First-principles data

With r2SCAN+U, we obtain for Ir₄Cu₃O₁₂ (space group Im3̄) a size of the Ir NMR quadrupolar coupling C_Q of 228 MHz and a position of the highest-frequency peak in the iridium NQR spectrum of 114 MHz.
With r2SCAN, we obtain for IrMo₂Ta₃ (space group Cmmm) a size of the Ir NMR quadrupolar coupling C_Q of 526 MHz and a position of the highest-frequency peak in the iridium NQR spectrum of 263 MHz.
Calculations on InAuZn₂S₄ (space group I4̄2m) with r2SCAN yield a size of the Au NMR quadrupolar coupling C_Q of 35.3 MHz and a position of the highest-frequency peak in the gold NQR spectrum of 17.6 MHz.
With r2SCAN, we obtain for PdIrHf₄ (space group P4/mcc) a size of the Ir NMR quadrupolar coupling C_Q of 363 MHz and a position of the highest-frequency peak in the iridium NQR spectrum of 181 MHz.